Within BEEF-vdW, ZnBe2N2 (I-4m2) is found to have a cell volume per atom of 9.5 A^3/atom.

Within hybrid DFT (HSE06), Cs$_{2}$KFeF$_{6}$ (Fm-3m, no. 225) is found to have a calculated direct band gap of 6.39 eV and a density of 4.15 g/cm³.

Within DFT-PBE, Rb$_{2}$CrF$_{6}$ (Fm-3m, no. 225) is found to have a calculated band gap of 0.18 eV.

Within DFT (r2SCAN), LaRe4Si2 (Cmmm) is found to have a compression modulus of 177 GPa.

Within r2SCAN+rVV10, Ti2CBr2 (P-3m1) is found to have a formation enthalpy of -1.28 eV atom⁻¹.

Rb$_{2}$LiInBr$_{6}$ (Fm-3m, no. 225) was studied in derived from HSE06 under pressure (with r2SCAN+rVV10's cells and pressures), where its magnitude of the band gap volume deformation potential (HSE06) equals 0.99 eV.

Within DFT (r2SCAN), InIrS3 (P21/c) is found to have a compression modulus of 117 GPa.

Within G0W0@r2SCAN, before the exciton, Rb$_{2}$S$_{3}$ (dirubidium trisulfide) (Cmc2$_{1}$, no. 36) is found to have a calculated G₀W₀ quasiparticle gap (excitonic effects neglected) of 3.38 eV.

Y$_{4}$Rh$_{4}$Si$_{7}$ (Cmme, no. 67) was studied in DFT (r2SCAN), where its cell volume per atom equals 18.0 A^3/atom.

LiCa2FeN2 (I-42m) was studied in DFT (r2SCAN), where its calculated band gap equals 0.81 eV.

CrO$_{2}$F$_{2}$ (chromium difluoride dioxide) (Fdd2, no. 43) (compare: mixture) was studied in PBEsol against the same mixture, where its PBEsol energy relative to the mixture of competing phases equals -151 meV per atom.

Rb$_{2}$CrVF$_{6}$ (I4/mmm, no. 139) was studied in r2SCAN+U, where its calculated direct band gap equals 1.99 eV.